Calculated properties

[r2SCAN+rVV10] monoclinic C₁₂H₆N₁₈ORb₂ (space group C2/c): elastic modulus c44 = 9.8 GPa, elastic modulus c55 = 12.3 GPa, elastic modulus c66 = 9.9 GPa, elastic modulus c15 = 9.9 GPa, elastic modulus c25 = 2.7 GPa, elastic modulus c35 = 5.8 GPa
[r2SCAN] monoclinic yttrium copper germanide (YCuGe₃) (space group P2/m): average volume of yttrium atoms by Bader partitioning = 16.1 Å3, average volume of copper atoms by Bader partitioning = 14.7 Å3, average volume of germanium atoms by Bader partitioning = 21.0 Å3
[r2SCAN] orthorhombic KPH₂S₄ (space group I222): ΔE_f = -0.50 eV/atom
[r2SCAN+U] tetragonal calcium nickel fluoride (Ca₂NiF₆) (space group P4₂/mnm): energy separation between the spin-up and spin-down valence band maxima = 0.25 eV, fully spin-polarised energy range at the bottom of the conduction band = 0.63 eV
[r2SCAN] monoclinic yttrium indium silicide (Y₂InSi) (space group P2₁/m): reflectivity (450 nm) = 43 %, reflectivity (550 nm) = 42 %, reflectivity (633 nm) = 41 %, reflectivity (650 nm) = 41 %
[r2SCAN] GaPO4 (space group P21): d_NN(P–O) = 1.52 Å, d_NN(Ga–O) = 1.80 Å
[r2SCAN] tetragonal calcium ruthenium rhodium boride (CaRuRhB₂) (space group I4̄m2), 99Ru Mössbauer spectrum: chemical isomer shift of Ru relative to ruthenium metal = -0.15 mm/s, Ru quadrupole interaction eQV_zz = 0.99 mm/s, zz component of the Ru electric-field-gradient tensor in its principal axis system = 12.7 ×10²¹ V/m², η_Q(Ru) = 0.00
[r2SCAN] orthorhombic Ag₅SeO₄F₂ (space group Amm2): zz component of the Se electric-field-gradient tensor in its principal axis system = 0.60 ×10²¹ V/m², η_Q(Se) = 0.77, zz component of the F electric-field-gradient tensor in its principal axis system = 2.34 ×10²¹ V/m², η_Q(F) = 0.86
[r2SCAN+rVV10 shifted to the HSE06 gap] tetragonal cesium uranium sulfide (Cs₄US₄) (space group I4̄2m): ordinary refractive index at 589 nm = 1.89, index of refraction for c-polarized light (589 nm) = 1.90
[HSE06] Rb2Mg3GeAs4 (space group C222): theoretical smallest direct gap = 1.44 eV, theoretical band gap with SOC = 1.23 eV
[r2SCAN] monoclinic lithium silver fluoride (LiAgF₄) (space group C2/m): d_NN(Li–F) = 1.92 Å, d_NN(Ag–F) = 1.93 Å
[r2SCAN+rVV10] rhombohedral Ag₂TlAsCl₆ (space group R3): effective mass of holes in the a–b plane = 2.2 m0, hole eff. mass (c direction) = 1.7 m0
[r2SCAN] monoclinic intermetallic Hf₂NiSn (space group P2₁/m): d_NN(Ni–Sn) = 2.61 Å, d_NN(Hf–Ni) = 2.64 Å
[r2SCAN] orthorhombic intermetallic La₂YAl₂ (space group Immm) (remark: metallic, and in good metals electrons carry most of the heat): B/G = 1.96, speed of sound (longitudinal) = 4.08 km s⁻¹, transverse sound velocity = 2.25 km s⁻¹, average sound velocity = 2.50 km s⁻¹, characteristic Debye temperature Θ = 244 K, minimum lattice thermal conductivity = 0.51 W/mK
[r2SCAN+rVV10] monoclinic La₄AsP₂Te (space group P2/m): elastic modulus c11 = 125 GPa, elastic modulus c12 = 38.5 GPa, elastic modulus c13 = 53.3 GPa, elastic modulus c22 = 127 GPa, elastic modulus c23 = 53.4 GPa, elastic modulus c33 = 112 GPa
[r2SCAN] CrRh6Zn (space group P4/mmm): magnetic moment = 0.00 μB/atom